{"compound": "cubic CaF2", "space_group": "Fm-3m", "system": "fluorine monovacancy (VF)", "method": "r2SCAN with HSE06 band edges", "ZPL position for hole capture by a center of charge 0 [eV]": 7.44, "lattice relaxation energy for hole capture by the 0 charge state [eV]": 1.86, "average phonon energy ⟨ħω⟩ for hole trapping at a defect of charge 0 [meV]": 38, "lower bound on the HR factor for hole capture at charge 0": 48.4, "classical hole capture barrier (q = 0) [eV]": 4.18, "emission peak energy for radiative hole capture in charge state 0 [eV]": 5.58}
{"compound": "monoclinic HfO2", "system": "tantalum dopant on a hafnium site complexed with a nitrogen dopant on an oxygen site (TaHf–NO)", "method": "DFT-r2SCAN", "minimum energy found with respect to the nearest pair for charge 0 and defect–defect distance 4.6 Å [eV]": 0.40, "minimum energy found with respect to the nearest pair for charge 0 and defect–defect distance 4.92 Å [eV]": 0.43}
{"compound": "RbTi2Br9", "space_group": "P2/c", "system": "Rb vacancy", "method": "r2SCAN+rVV10 with HSE06 band edges", "remark": "further charges may be stable", "ZPL position for electron capture by a center of charge 0 [eV]": 1.93, "Franck–Condon relaxation energy on electron trapping by the 0 charge state [eV]": 0.86, "average phonon energy for electron capture in charge state 0 [meV]": 22, "lower bound on the Huang–Rhys factor S for electron capture in charge state 0": 39.7, "classical energy barrier to non-radiative electron capture by the defect in charge state 0 [eV]": 0.33, "luminescence band maximum for radiative capture of an electron by the defect with charge 0 [eV]": 1.07}
{"compound": "zinc-blende BN", "system": "chlorine hopping between interstitial positions, q = -1", "method": "RPA+ on HSE06's orbitals", "remark": "The final single points moved r2SCAN's barrier by +0.13 eV, so it depends on the k-points, or on which electronic state a run finds; At the highest saddle the closed shell isn't the lowest electronic state; If the spin changes on the way, to 2 unpaired electrons, the barrier in r2SCAN in the smaller cell could be as low as 2.69 eV; this method missed its lab check", "E_m (3D) [eV]": 2.99}
{"compound": "tetragonal BaBiSe2F", "space_group": "P4/nmm", "system": "fluorine monovacancy (VF)", "method": "r2SCAN+rVV10 with HSE06 band edges", "remark": "By its imaginary polar vibration the perfect crystal would distort at 0 K, and these numbers are for the undistorted form", "(0/+1) donor level above the valence band [eV]": 1.04, "(0/+1) donor level below the conduction band [eV]": 0.00}
{"compound": "monoclinic BiSb3Te6", "space_group": "Cm", "system": "hydrogen interstitial (H_i)", "method": "r2SCAN+rVV10 with HSE06 band edges", "(−1/+1) transition level above the valence band [eV]": 0.34, "(−1/+1) transition level below the conduction band [eV]": 0.17}
{"compound": "orthorhombic Ba4InIrO8 (111)", "space_group": "Cmmm", "system": "outermost layer O, subsurface 2 Ba", "method": "DFT-r2SCAN", "mean tensile surface stress (τ_11 + τ_22)/2 [N/m]": 0.4}
{"compound": "LuV0.25Fe0.75O3", "space_group": "Pnma", "system": "random-alloy phase", "method": "r2SCAN+U", "alloy mixing energy E_mix [meV per atom]": 1.6, "solid-solution interaction parameter W [eV per shared site]": 0.043, "net spin magnetization [μB per atom]": 0.00, "theoretical density [g/cm3]": 8.41, "V/V_Vegard − 1 [%]": 0.0}